Computed values

| Crystal | Space group | Theory | Remark | ΔE$_{mix}$ vs. Cmmm Mg$_3$ZnTe$_4$ and Cmmm Mg$_3$ZnSe$_4$ [meV atom⁻¹] |
|---|---|---|---|---|
| Mg3ZnTeSe3 | Imma | optB88-vdW | doubtful: it includes the strain energy of another functional's geometry | 25.27 |